Computed values

We ran HSE06 hybrid DFT on In-site Mo in zinc-blende InP (F$\bar{4}$3m) (charge +1, 2 unpaired electrons) and found that its isotropic on-site force constant of Mo is 14.8 eV/Å². We ran DFT (PBEsol) on S hopping between interstitial positions in monoclinic Ga$_2$O$_3$ (path: the lowest for long-range travel along one line, charge +2) (remark: a rival form or path lies close; not checked against measurements) and found that its lowest principal value of the migration dipole tensor, P$_{saddle}$ − ⟨P$_{ground}$⟩ with the ground state averaged over its orientations (positive when it dilates the lattice) is -12.4 eV, its second-largest eigenvalue of the migration dipole tensor P$_{sad}$ − ⟨P$_{gs}$⟩, ground state averaged over its orientations, positive sign for dilation is -0.9 eV and its largest principal value of the saddle-point elastic dipole tensor relative to the orientationally averaged ground-state dipole tensor (positive for lattice expansion) is 3.1 eV. When TiBr4 adsorbed on bare Ru(0001) (1.01 nm² cell) is calculated with transition-state theory on r²SCAN+rVV10 (remark: the adsorbed molecule has a nearly broken bond), the activation energy for molecular desorption from the Arrhenius equation at 250 °C is 4.35 eV, the lg(A/s⁻¹) for desorption of the undissociated molecule, T = 250 °C is 17.2, the log10 of the rate constant for non-dissociative desorption in s⁻¹ at 150 °C is -34.6, the log10 of the rate constant for non-dissociative desorption in s⁻¹ at 250 °C is -24.7, the log10 of the rate constant for non-dissociative desorption in s⁻¹ at 350 °C is -18.0 and the log10 of the rate constant for non-dissociative desorption in s⁻¹ at 450 °C is -13.2. We ran transition-state theory on optB88-vdW//r²SCAN+rVV10 on MoCl5 adsorbed on amorphous Si3N4 with 4.3 NH2 and 4.3 NH per nm² (1.16 nm² cell) (remark: not checked against measurements; includes a surface proton's move; one patch of a glass that a learned potential made; the slab has a lower form) and found that its activation energy for molecular desorption from the Arrhenius equation at 250 °C is 2.34 eV, its log10 of the rate constant for non-dissociative desorption in s⁻¹ at 150 °C is -9.4, its log10 of the rate constant for non-dissociative desorption in s⁻¹ at 250 °C is -4.1, its log10 of the rate constant for non-dissociative desorption in s⁻¹ at 350 °C is -0.5 and its log10 of the rate constant for non-dissociative desorption in s⁻¹ at 450 °C is 2.1. When the initial uptake of (1-ethyl-1,4-cyclohexadiene)(ethylbenzene)ruthenium after the inhibitor trimethoxy(propyl)silane (100 Pa; a layer with a one-molecule gap in each cell wherever it stays) on clean Ru(0001) vs. methylated amorphous SiO$_2$ as a proxy for SiOCH, with Si-CH$_3$ and OH densities of 2.8 and 1.4 nm⁻² (precursor at 10 Pa) is calculated with transition-state theory on r²SCAN+rVV10 (no better than guessing on published processes) (remark: this method missed its lab check on sticking probabilities; first steps on ideal surfaces, not a film's selectivity; one patch of a glass that a learned potential made; the limits are for a further step that takes 1 s or no time; the slab may have a lower form; this approach missed its lab check on selectivity; uptake on Ru(0001) may be too high; uptake on SiOCH may be too low), the lower bound on log10(r$_{uptake}$ on Ru(0001) / r$_{uptake}$ on SiOCH) at 150 °C is 11.9, the lower bound on log10(r$_{uptake}$ on Ru(0001) / r$_{uptake}$ on SiOCH) at 250 °C is 10.9, the lower bound on log10(r$_{uptake}$ on Ru(0001) / r$_{uptake}$ on SiOCH) at 350 °C is 10.1, the upper bound on log10 of the uptake-rate ratio, Ru(0001) to SiOCH, at 150 °C is 14.0, the upper bound on log10 of the uptake-rate ratio, Ru(0001) to SiOCH, at 250 °C is 15.0 and the upper bound on log10 of the uptake-rate ratio, Ru(0001) to SiOCH, at 350 °C is 14.9. We ran ωB97M-V//ωB97X-D3(BJ) on the gas-phase dissociation GeI4⁺ (rearranged) → GeI3⁺ + I (remark: not checked against measurements) and found that its dissociation energy D_0 is 0.71 eV. When molecular O$_2$ trapped interstitially in an amorphous In/Ga/Zn oxide, In:Ga:Zn = 3:1:1 (at a site beside a void where it rests at charge 0 as a triplet O2 molecule, with O bonded to In at 2.59 Å, and O bonded to no metal, Fermi level at the conduction band minimum, against O2 gas) is calculated with DD-PBE0 (remark: a learned potential made the glass; not checked against measurements, and a related check on crystals missed; without dispersion; one site in one model), the E$_{form}$, charge state 0 is 1.22 eV. We ran transition-state theory on ωB97M-V//r²SCAN+rVV10 on the etch step (*O)3Si(OH) + HCl(g) → (*O)2SiCl(OH) + *OH (HCl breaking the Si-O back bond) on OH-terminated α-cristobalite SiO$_2$(101) (4.9 single silanols/nm²) (1.63 nm² cell) (remark: r2SCAN+rVV10 missed its lab check on barriers) and found that its log10 of the rate per vacant site in s⁻¹ for barrier crossing from the gas phase, 1 Torr and 25 °C is -16.6, its log10 of the rate per vacant site in s⁻¹ for barrier crossing from the gas phase, 1 Torr and 250 °C is -8.7, its log10 of the rate per vacant site in s⁻¹ for barrier crossing from the gas phase, 1 Torr and 600 °C is -4.5, its lg(k/s⁻¹) at 25 °C, reactant already adsorbed is -11.3, its lg(k/s⁻¹) at 250 °C, reactant already adsorbed is -1.3 and its lg(k/s⁻¹) at 600 °C, reactant already adsorbed is 4.0. We ran PBE0-D3(BJ)/SMD//B3LYP-D4 on the cleavage of the Si-H bond in Si(OH)$_3$-H by aqueous F⁻ (3 further explicit waters, etchant at 1 mol/L, associative path) (remark: this method missed its lab check) and found that its Gibbs free energy of the reactant complex relative to the separated reactants at 25 °C is 3.8 kJ mol⁻¹, its G(TS1) − G(separated reactants) for Si–F formation at 25 °C is 40.3 kJ mol⁻¹, its Gibbs energy change from the separated reactants to the first intermediate (adduct) at 25 °C is 31.8 kJ mol⁻¹, its ΔG(isolated reactants → transition state 2) for cleavage of the Si–H bond at 25 °C is 66.4 kJ mol⁻¹, its Gibbs free energy of the second intermediate (bond cleaved, new group on the central atom) relative to the separated reactants at 25 °C is 40.4 kJ mol⁻¹ and its G$_{rel}$ of the product complex (25 °C, reference: infinitely separated reactants) is -55.0 kJ mol⁻¹. When a C atom (bonded to 3 H and Pt; C-Pt 2.03 Å; one of 2 alike) of intact adsorbed Pt(MeCp)Me3 on clean Si(100)-p(2×2) with buckled dimers (coverage 0.85 per nm²) is calculated with HSE06 ΔSCF on r²SCAN+rVV10 geometries (remark: not checked against measurements; partly dissociated, with a bond stretched by over 18%; at best metastable, as a reacted form is lower; less sure, as electrons probably drifted into a level that the hole pulls down), the core-level C 1s binding-energy shift (relative to C bonded to 3 H and Pt in gaseous Pt(MeCp)Me3) is 0.20 eV. We ran ωB97M-V//ωB97X-D3(BJ) on the gas-phase dissociation Mo(EtCp)(CO)2(NO) → Mo(CO)2(NO) + EtCp (remark: not checked against measurements; the double hybrid and the other functionals disagree) and found that its D_0 is 5.13 eV. When the intermediate in the aqueous cleavage of the Si-N bond of Si(NH2)-NH at a corner of the cage Si4(NH)6, whose other corners bear H (a cluster model of silicon nitride) by water (helped by H3PO4) (3 further explicit waters, etchant at 1 mol/L, associative path; at this point: adduct) is calculated with B3LYP-D4/C-PCM, the d(Si–N) for the bond to the leaving group is 2.002 Å, the Si-O bond length (entering group) is 1.918 Å and the angle between the newly bound group and the leaving group at the reaction center is 177 deg.